Computed values

At the r²SCAN level, silicon on the Al sublattice at the Σ3 (111)[1-10] symmetric tilt grain boundary in RuAl with the CsCl structure (solute coverage 1.62 atoms/nm²) (remark: not checked against measurements; the solute's site lies off the boundary plane) shows a segregation energy from the same sort of site in bulk RuAl (negative if bound) (most stable site) of 0.06 eV.